{"formula": "the gas-phase dissociative electron attachment e⁻ + ZrCp2Me → ZrCp2⁻ + CH3", "xc": "ωB97M-V//ωB97X-D3(BJ)", "remark": "not checked against measurements", "thermochemical onset at 0 K [eV]": 2.69}
{"formula": "InS(g) + e⁻ → In⁻(g) + S(g)", "xc": "ωB97M-V//ωB97X-D3(BJ)", "remark": "not checked against measurements; an atom's spin-orbit lowering may be too small", "thermochemical onset at 0 K [eV]": 2.77}
{"formula": "gas-phase dissociative ionization e⁻ + SnMe2F → SnMe2 + F⁺ + 2 e⁻", "xc": "B2GP-PLYP-D3(BJ)//ωB97X-D3(BJ)", "remark": "not checked against measurements", "thermochemical onset at 0 K [eV]": 21.34}
{"formula": "gas-phase dissociative ionization e⁻ + HfCl3(StBu) → HfCl2(StBu)⁺ (rearranged) + Cl + 2 e⁻", "xc": "B2GP-PLYP-D3(BJ)//ωB97X-D3(BJ)", "remark": "not checked against measurements", "thermochemical onset at 0 K [eV]": 11.66}